DFT results

| Compound | Space group | Theory | net magnetic moment μ [μ_B/atom] | observed |
|---|---|---|---|---|
| NiCoSi | F-43m, #216 | LDA | 0.3 | - |
| D03 triiron aluminide | - | r2SCAN | 1.8 | saturation moment per atom 1.3 μB |
| Ca2FeNbO6 | P4/mmm | r2SCAN | 0.4 | - |
| VNbCe2O8 | I-4, #82 | optB88-vdW | 0.2 | - |